Compound  System  Theory  Remark  Transition level above valence band of amorphous InGaZnO4 (+1/0) [eV]
O vacancy decorated with 2 Cl atoms near the amorphous SiO₂/amorphous InGaZnO₄ interface  0.8 Å from interface 1 on the amorphous InGaZnO₄ side  TASK  one site in one model; a metastable level in HSE06; includes a wider rearrangement of the stack; the same calculation in HSE06 missed its lab check  0.27